Calculated properties

r²SCAN run on Hf5In3P in P63/mcm finished: colour CIELAB (L*) = 76, colour CIELAB (a*) = 0.00, colour CIELAB (b*) = 4, colour CIELAB (C*) = 4